DFT results

With r²SCAN, we obtain for LaPdSn in Pnma a reflectance dip wavelength of 650 nm and a reflectance at the dip of 43 %.

With r²SCAN, we obtain for HfTi₃As₂P₂ in P3m1 a ħω_p of 2.49 eV, a vF,rms of 3.31 ×10⁵ m/s, a ρ·λ of 28.9 ×10⁻¹⁶ Ω m², a min. plasma freq. of 1.90 eV, a ħω_p (max) of 2.74 eV and a ρλ along the most favorable axis of 25.0 ×10⁻¹⁶ Ω m².